DFT results

* rhombohedral Li3MoO3F3 in R3, rhombohedral, -1% biaxial strain in the (0001) plane: DFT-r2SCAN minimum optical phonon frequency ω_min at the Γ point (imaginary modes negative) 165.8 cm^-1, one-third of the trace of the high-frequency dielectric tensor 2.869, mean long-wavelength refractive index 1.694, refractive index difference ne − no -0.137
* tetragonal ZrPbO4 in I41/a, tetragonal: MS-PBEl V/N 12 Å³/atom
* orthorhombic BN in Fmm2, orthorhombic, +3% shear strain between [100] and [010]: DFT (LDA) calculated bandgap 3.2 eV; vs lab value: unstrained BN (hexagonal, P63/mmc): band gap = 5.8 eV (298 K)
* Ba2Rh2Zn in R-3m, -2.4% biaxial strain in the (0001) plane: DFT-HSE06 DOS within ~0.2 eV of EF 0.462 states/eV per atom, energy difference ΔE with respect to the unstrained lattice 11.85 meV atom⁻¹, avg. in-plane stress (+ = tension) -0.821 GPa